Calculated properties

cubic InAl3P4 (P-43m), H replacing P (HP), an ordered alloy, in the growth that favours it most, with chemical potentials relative to the elements of -0.71 eV for H and -0.76 eV for P / r2SCAN with HSE06 band edges (remark: the defect may not keep this charge in a larger cell; an unsure finite-size correction; not checked against measurements) / defect formation energy at the valence band maximum (q = -3): 10.93 eV
perovskite-type BaTiO3 with 2 Er on the Ti sublattice and 1 vacancy on the O sublattice per 8 formula units, lowest arrangement found, stress-free, space group P1, pseudocubic axes a ≤ b ≤ c, single domain at 0 K and fixed strain / LDA (remark: the same calculation in r2SCAN+rVV10 missed its lab check) / smallest principal value of the zero-frequency dielectric tensor: 25.5 / second-largest principal static dielectric constant: 30.6 / maximum static dielectric eigenvalue ε_max: 33.0
alpha-Al2O3 (R-3c), Ca on Al's site next to Ge on Al's site, charge -1, spin 1/2, about C3 symmetry, nucleus: Al with 6 O at 1.85 to 2.00 Å, 3.54 Å from the atom with the most spin, mean of 3 alike / PBEsol on HSE06 geometries (remark: this charge is never the stable one; the isotropic part lacks core polarization) / ²⁷Al isotropic hyperfine coupling constant: 5.88 MHz / ²⁷Al dipolar hyperfine coupling b (A_∥ = a_iso + 2b): 0.71 MHz
interstitial oxygen near the interface between amorphous Al2O3 and the underlying amorphous InGa3Zn2O8, 0.2 Å into the amorphous InGa3Zn2O8 from interface 1, bonded to 1 O at charge +2, bonded to 2 Ga + 2 Zn at charge -2, Fermi level at the VBM of amorphous InGa3Zn2O8, against O2 molecules / r²SCAN (remark: one site in one model; the defect moves or rebonds away from this site; not checked against measurements) / defect formation energy in charge state 0: 1.01 eV
Ba-doped polar orthorhombic ZrO2 (Pca2₁) with Ba on 6.25% of cation sites and charge-compensating vacancies on 3.12% of O sites, (001) film at +2% biaxial strain, one quasi-random Zr30Ba2O62 cell, uniform polarization reversal with oxygen crossing the cation planes, through Pbcm / r2SCAN+rVV10 / mean displacement of the anion sublattice relative to the cation sublattice: 0.710 Å / average effective charge carried by an anion during switching: -2.08 e
CuCl(110) surface, ligand transfer Cl* + Ga(CH3)3 → CH3* + GaCl(CH3)2, which hands CH3 to a top Cu atom (originally bonded to 3 Cl), 1.60 nm² cell / r2SCAN+rVV10 (remark: this method missed its lab check on barriers; a higher saddle may lie on the way; a lower path may exist; other bonds change too; the whole slab distorted, so it may not be the real surface) / activation energy from the adsorbed state: 0.82 eV / E_TS − E_separated reactants: 0.20 eV / activation energy of the reverse reaction, measured from the adsorbed products: 0.70 eV
amorphous oxide with a metal composition of In:Ga:Zn = 1:4:1, O atom (neighbours Ga at 1.84 Å (which has 4 O), Ga at 1.88 Å (3 O), Ga at 2.12 Å (5 O); 2.75 Å from the defect) at an O vacancy with one H 2.2 Å away (charge 0; as H on metal; the missing O was bonded to 3 Ga; the metals nearest to the vacant site are Ga at 1.6 Å, Ga at 1.7 Å, Ga at 2.4 Å, Ga at 3.7 Å and Ga at 3.7 Å) / r²SCAN (remark: a learned potential made the glass; this form is never the stable one in HSE06) / s-projected atomic spin population (PAW sphere): 0.004 electrons / p spin population ρ_p inside the atom's PAW sphere: 0.049 electrons
the reaction CHCNH* → CHCN* + H* on Al/Cu-terminated η2-CuAl(001) (axes b < c < a) / rev-vdW-DF2 (remark: not checked against measurements) / ΔE_rxn (species adsorbed separately): -0.38 eV
reaction HCOOH* + F* → HCOO* + HF* on Ru(0001) precovered with 11.8 F per nm², 1.02 nm² cell / RPBE//rev-vdW-DF2 (remark: not checked against measurements; an adsorbed state may be short-lived) / ΔE_rxn (species adsorbed separately): 0.42 eV
zincblende BeO with 4.17% Mg cation substitution, stress-free, one quasi-random Be46Mg2O48 cell / r²SCAN (remark: not checked against measurements) / energy above the wurtzite phase: 18.6 meV per formula unit
In-on-Hf substitutional defect near the amorphous HfO2/amorphous In3GaZn2O8 heterointerface, 2.1 Å into the amorphous HfO2 from interface 1, at a site bonded to 8 O / TASK (remark: one site in one model; one charge is only metastable; involves a charge at which the stack's own anions bond to each other; the same calculation in HSE06 missed its lab check) / (+1/-1) charge transition level above the VBM of amorphous In3GaZn2O8: -0.13 eV
gaseous RuO3, name: ruthenium trioxide / G0W0@ωB97X-D3(BJ)//ωB97X-D3(BJ) (remark: not checked against measurements) / negative of the energy of occupied level 1 relative to vacuum, counted from the highest, degenerate levels grouped: 10.7 eV / negative of the energy of occupied level 2 relative to vacuum, counted from the highest, degenerate levels grouped: 12.9 eV / negative of the energy of occupied level 3 relative to vacuum, counted from the highest, degenerate levels grouped: 13.1 eV / negative of the energy of occupied level 4 relative to vacuum, counted from the highest, degenerate levels grouped: 13.2 eV / negative of the energy of occupied level 5 relative to vacuum, counted from the highest, degenerate levels grouped: 15.8 eV / negative of the energy of occupied level 6 relative to vacuum, counted from the highest, degenerate levels grouped: 15.8 eV
exit-channel complex of the gas-phase RuHCl3 + AlH3 → RuH2Cl2 + AlH2Cl ligand exchange, singlet / r2SCAN-D4//ωB97X-D3(BJ) (remark: not checked against measurements; a ground state's spin is unsure) / enthalpy minus the summed enthalpies of the isolated reactants, all at 298 K: -296.8 kJ/mol
cubic BAs (F-43m), interstitial H, net spin 0 μB at charge +1 and 1 μB at charge 0 / HSE (remark: such barriers missed their lab check, and real ones can be far lower) / Marcus-theory energy barrier to electron capture, initial charge +1: 0.80 eV / classical hole capture barrier at charge 0 from the configuration coordinate diagram: 1.02 eV / E_b (Marcus), hole capture, q = 0: 0.13 eV
Lu-doped polar orthorhombic Hf0.5Zr0.5O2 (Pca2₁) with Lu on 6.25% of cation sites and charge-compensating vacancies on 1.56% of O sites, (111) film at -2% biaxial strain, one quasi-random Hf15Zr15Lu2O63 cell, uniform polarization reversal through the tetragonal structure / GGA-PBEsol (remark: the same calculation in r2SCAN+rVV10 missed its lab check; real films switch at far lower fields) / theoretical intrinsic coercivity from the steepest slope of the polarization-reversal path, forward: 9.0 MV/cm / intrinsic coercive field for backward switching, from the steepest slope of the energy path: 8.4 MV/cm
H-terminated Ge(111) (one H per top Ge atom) with 4.8 H per nm² replaced by Cl, reaction H(surface) + HCl(g) → Cl(surface) + H2(g), 1.25 nm² cell / HSE06//r2SCAN+rVV10 (remark: r2SCAN+rVV10 missed its lab check on metals) / average reaction energy from zero to this coverage: -0.45 eV / mean reaction energy between 2.4 nm⁻² and this coverage: -0.38 eV